crystal; case; method; remark; activation barrier of the forward step, referenced to the local minimum just before the saddle point [eV]; reverse barrier from the local minimum just after the transition state [eV]
elementary step C2H5* + O* → C2H4* + OH* on Rh(211); -; non-spin-polarized r2SCAN+rVV10//rev-vdW-DF2 in VASP; "the same calculation in rev-vdW-DF2 missed its lab check; these minima needn't be the lowest"; 0.864; 1.015
cleavage of chain-like *C6 into *CCCC and *C2 on the (211) facet of Ir; chain-C6: a chain of bare carbon atoms; non-spin-polarized r2SCAN+rVV10//rev-vdW-DF2; "the same calculation in rev-vdW-DF2 missed its lab check; these minima needn't be the lowest"; 0.489; 1.460
reaction CH2NH2* → CH2NH* + H* on CoSi(100); -; non-spin-polarized r2SCAN+rVV10//rev-vdW-DF2; "the same calculation in rev-vdW-DF2 missed its lab check; these minima needn't be the lowest"; 1.018; 0.754
the reaction W(CH3)2* + H* → W(CH3)* + CH4* on tetragonal WSi2(112); -; non-spin-polarized r2SCAN+rVV10//rev-vdW-DF2 in VASP; "the same calculation in rev-vdW-DF2 missed its lab check; these minima needn't be the lowest"; 0.111; 0.902
reaction Ni(CH2CHCH2)(Cp)* → Ni(Cp)* + CH2CHCH2* on δ-Ni2Si(100); -; non-spin-polarized r2SCAN+rVV10//rev-vdW-DF2 in VASP; "the same calculation in rev-vdW-DF2 missed its lab check; these minima needn't be the lowest"; 0.215; 0.538
the reaction Ti(N(CH3)2)Cl2* → Ti(N(CH3)2)Cl* + Cl* on TiN(100); -; non-spin-polarized r2SCAN+rVV10//rev-vdW-DF2 in VASP; "the same calculation in rev-vdW-DF2 missed its lab check; these minima needn't be the lowest"; 0.857; 0.290
the reaction CHC(O)CHC(C)O* → CC(O)CHC(C)O* + H* on Mo(111); -; non-spin-polarized r2SCAN+rVV10//rev-vdW-DF2 in VASP; "the same calculation in rev-vdW-DF2 missed its lab check; these minima needn't be the lowest"; 0.018; 0.891
CH3C(O)2CHC(CH3)O(ads) → CH3C(CH)O(ads) + CH3C(O)O(ads) on Ru(0001); -; non-spin-polarized r2SCAN+rVV10//rev-vdW-DF2 in VASP; "the same calculation in rev-vdW-DF2 missed its lab check; these minima needn't be the lowest"; 0.210; 1.578
the reaction Al(CH3CH(CH2)CH3)Cl2* → Al(CH3CH(CH2)CH3)Cl* + Cl* on Al3Sc(111); -; non-spin-polarized r2SCAN+rVV10//rev-vdW-DF2 in VASP; "the same calculation in rev-vdW-DF2 missed its lab check; these minima needn't be the lowest"; 0.119; 0.378
SiH2I* → SiH2* + I* on Cu(111); -; non-spin-polarized r2SCAN+rVV10//rev-vdW-DF2 in VASP; "the same calculation in rev-vdW-DF2 missed its lab check; these minima needn't be the lowest"; -0.032; 0.200
reaction Ti(N(CH3)2)2Cl2* + H* → Ti(N(CH3)2)Cl2* + HN(CH3)2* on Al3Ti(110); -; non-spin-polarized r2SCAN+rVV10//rev-vdW-DF2 in VASP; "the same calculation in rev-vdW-DF2 missed its lab check; these minima needn't be the lowest"; 1.496; 0.973
reaction C2H5* → C2H4* + H* on CoAl(110); -; non-spin-polarized r2SCAN+rVV10//rev-vdW-DF2; "the same calculation in rev-vdW-DF2 missed its lab check; these minima needn't be the lowest"; 0.055; 0.666